optB86b-vdW on r²SCAN geometries run on W (Pm-3n), Ag_{i} migration (remark: the same calculation in r2SCAN missed its lab check) finished: energy of the highest transition state relative to the substitutional impurity = 7.54 eV
optB86b-vdW on r²SCAN geometries run on Ti (P63/mmc), Fe_{i} migration (remark: the same calculation in r2SCAN missed its lab check) finished: energy of the highest transition state relative to the substitutional impurity = 0.66 eV
optB86b-vdW on r²SCAN geometries run on Ta (P42/mnm), Mn_{i} migration (remark: the same calculation in r2SCAN missed its lab check) finished: energy of the highest transition state relative to the substitutional impurity = 2.93 eV